formula; method; remark; result
Ru (31-40) GB with C_i (site 2) + V_Ru (loose site) + V_Ru (tight site); r²SCAN (our DFT code, on a learned potential's structure); -; specific GB resistivity γ 0.952 fΩ m²
a (20-23) grain boundary in Ru with O in hole 3; LDA (SIESTA, on a learned potential's structure, single-ζ); -; specific GB resistivity γ 0.8226 fΩ m²
Ir Σ5(210) GB with Si inserted into cavity 1; PET-MAD (a learned potential); -; "segregation energy per point defect -1.10 eV; GB energy 0.334 J/m2; GB excess volume 0.873 Å"
(21-30) grain boundary in Ru (structure 2) with a vacancy at the tight site in a 2-fold supercell; PET-MAD (a learned potential); -; "segregation energy per point defect -0.144 eV; GB energy 2.16 J/m2; GB excess volume 0.365 Å"
O/Be(0001) (ε = -2%); PET-MAD (a learned potential); -; "adsorption energy of oxygen at a coverage of 1/4 ML -4.38 eV; differential O adsorption energy from 1/4 to 1/2 ML -4.14 eV; adsorption energy E_ads of the O added between 1/2 and 1 ML -1.98 eV; perpendicular O–substrate stretch at θ = 1/4 ML 510 cm-1"
Σ17(530) grain boundary in Cu with C in hole 1 and C for its roomy atom, in a 2-fold cell; PET-MAD (a learned potential); -; "segregation energy per point defect 0.0703 eV; GB energy 0.937 J/m2; GB excess volume 0.463 Å"
a Σ5 twist (100) grain boundary in Co, second form, with B in hole 1 and S in hole 2 and B for its roomy atom; PET-OMATPES (a learned potential); -; "segregation energy per point defect -1.64 eV; GB energy -0.938 J/m2; GB excess volume 0.989 Å"
B hop at the Si(001)–SiO2 boundary (model B, path Si²⁺-O-Ge, Ge-for-Si⁴⁺ substitution, across 21, θ(Si-O-Si) = 150°); PET-MAD (a learned potential); -; "E_final − E_initial for the jump -1.04 eV; migration energy 0.185 eV"
oxygen on +2%-strained Pd_ML/Ir/Ag(111); PET-MAD (a learned potential); -; "adsorption energy of oxygen at a coverage of 1/4 ML -2.62 eV; differential O adsorption energy from 1/4 to 1/2 ML -2.02 eV; adsorption energy E_ads of the O added between 1/2 and 1 ML -1.18 eV; perpendicular O–substrate stretch at θ = 1/4 ML 388 cm-1"
Mo Σ13(510) GB (configuration 2); r²SCAN (our DFT code, on a learned potential's structure); -; specific GB resistivity γ 0.7263 fΩ m²
oxygen on W(110), after 10 L of O2 at 300 K; kinetic Monte Carlo on BEEF-vdW (VASP); -; oxygen coverage θO 0.81 ML
Si diffusion step along the Si(I)-O-Si(IV) linkage at the Si(110)-SiO2 boundary strained by -0.1% (structure A, across 8, 135° Si-O-Si angle); PET-MAD (a learned potential); -; "E_final − E_initial for the jump 1.58 eV; migration energy 1.83 eV"
Sn substituting for Si in plane 3 (site 1, 4 Si neighbors) at the a-Hf0.50Si0.50/Si interface, sample 3; r²SCAN (VASP, relaxed, spin orbit: False); -; "impurity segregation energy from the bulk -0.027 eV; ΔΦBn 0.0317 eV; excess volume introduced by the dopant 10.2 Å³"
O2 on a monolayer of Zn on Re(0001) at -2.5% strain, with oxygen at 1/4 ML; PET-MAD (a learned potential, free layers: 2, layers: 4); -; "Ea for O2 dissociation 0.00 eV; dissociative chemisorption energy ΔE_diss of O2 -5.81 eV"
wide sample 6 of the contact of amorphous Ti0.50(Si,Ge)0.50 on Si0.5Ge0.5 with Ge replaced by Sb at plane 4, site 5 (3 Ge and 1 Si neighbours); r2SCAN meta-GGA; -; "excess volume introduced by the dopant 7.75 Å³; energy remaining after the dopant is removed 0.00043 eV; magnitude of the residual volume change after removing the dopant 0.031 Å³"
a Σ5(310) grain boundary in Rh with B in hole 1; r²SCAN (our DFT code, on a learned potential's structure, coarse mesh); -; "segregation energy per point defect -1.09 eV; GB energy 0.709 J/m2"
Σ7 (123) boundary in molybdenum with carbon occupying interstitial position 1; LDA (VASP, on a learned potential's structure); -; "segregation energy per point defect -1.94 eV; GB energy 0.377 J/m2"
O2 on the zirconium (0001) surface at an oxygen coverage of 3/8 monolayer (oxygen placed away from the pair); PET-MAD (a learned potential); -; "Ea for O2 dissociation 0.00 eV; dissociative chemisorption energy ΔE_diss of O2 -13.6 eV"
a Σ11(113) grain boundary in Rh with P for its tight atom, in a 3-fold cell; PET-MAD (a learned potential); -; "segregation energy per point defect -0.0866 eV; GB energy 0.39 J/m2; GB excess volume 0.501 Å"
Si hopping along O-Si⁴⁺-NH(for O) at a rough Si(001)/SiO2 interface (around 32: Si-O-Si 163° and 128°) at +3.9% strain with charge +2; PET-MAD (a learned potential); -; "form. energy (ref. atom in c-Si and same-charge host) 3.63 eV; E_final − E_initial for the jump -1.15 eV"
Rh Σ11(113) grain boundary with F at interstitial site 1; PET-MAD (a learned potential); -; "segregation energy per point defect -1.43 eV; GB excess volume 0.974 Å"
Se_Ge at the a-Ti0.50(Si,Ge)0.50/Si0.5Ge0.5 interface (wide sample 3, plane 1, site 6, neighbors: 3 Ti, 3 Ge, 2 Si); r²SCAN (VASP, unrelaxed); -; "impurity segregation energy from the bulk -1.80 eV; ΔΦBn -0.126 eV"
Al-for-Ge substitution on the amorphous side of the Ti0.33(Si,Ge)0.67/Si0.5Ge0.5 junction (sample 4, site 4, local environment: 2 Ti, 3 Ge, 1 Si); HSE06 + spin-orbit coupling; -; "impurity segregation energy from the bulk -1.33 eV; ΔΦBn 0.0115 eV"
oxygen on a monolayer of Rh on Ir(111) at +8% strain; PET-MAD (a learned potential); -; "adsorption energy of oxygen at a coverage of 1/4 ML -3.50 eV; differential O adsorption energy from 1/4 to 1/2 ML -2.89 eV; adsorption energy E_ads of the O added between 1/2 and 1 ML -2.36 eV; perpendicular O–substrate stretch at θ = 1/4 ML 372 cm-1"
the insertion of AlCl into H3Ge-NHSiH3; OrbMol (a learned potential, on PBE0 structures); -; "complex binding energy 36.16 kJ mol⁻¹; insertion barrier height 42.24 kJ mol⁻¹; ΔE of reaction -174.60 kJ mol⁻¹"
insertion channel of the InH + ClH2Si-Cl reaction; CCSD(T) (Psi4, basis: jun-cc-pV(T+d)Z); -; "insertion barrier height 67.37 kJ mol⁻¹; ΔE of reaction -44.31 kJ mol⁻¹"
oxygen on a monolayer of Al on Mo(110) at -3% strain; PET-MAD (a learned potential); -; "adsorption energy of oxygen at a coverage of 1/4 ML -5.33 eV; differential O adsorption energy from 1/4 to 1/2 ML -5.05 eV; adsorption energy E_ads of the O added between 1/2 and 1 ML -5.96 eV; perpendicular O–substrate stretch at θ = 1/4 ML 386 cm-1"
O2 on the Ir(111) surface with 1/2 monolayer of preadsorbed oxygen; HSE06 (VASP); may be unconverged; work function of the surface without the incoming O2 6.43 eV
coincidence site lattice grain boundary in copper (Σ = 17, (223) boundary plane); r2SCAN meta-GGA; -; "GB energy 0.72 J/m2; GB excess volume 0.190 Å; specific GB resistivity γ 0.1752 fΩ m²"
Sb dopant occupying Si site 4 in plane 2 of an amorphous Ti0.50Si0.50 contact to Si (3 Ti and 3 Si nearest neighbors, sample 16); a tunnelling model on r²SCAN (VASP, relaxed); -; decimal logarithm of the specific contact resistivity in ohm cm² -9.25
Ga substituting for Si in plane 4 (site 1, 4 Si neighbors) at the a-Ti0.50Si0.50/Si interface, sample 6; PET-MAD (a learned potential, unrelaxed); -; impurity segregation energy from the bulk 0.114 eV
Si hopping along Pt(for Si²⁺)-O-Si⁴⁺ at a Si(110)/SiO2 interface, model D (across 18: Si-O-Si 140°); PET-MAD (a learned potential); -; "formation energy E_f relative to the atom in bulk crystalline Si 0.791 eV; E_final − E_initial for the jump -1.09 eV"